Computed values

- Si (elemental silicon), substitutional Sb dopant complexed with interstitial C (Sb_Si–C_i), charge 0, spin 1/2, about Cs symmetry, nucleus: Si with 1 C at 1.77 Å, 2 Si at 2.31 Å and 1 Sb at 2.67 Å, 2.74 Å from the atom with the most spin: DD-PBE0 on HSE06 geometries (remark: the isotropic part lacks core polarization) ²⁹Si isotropic hyperfine coupling constant -28.0 MHz, silicon-29 dipolar hyperfine coupling constant (A∥ − A_iso)/2 0.54 MHz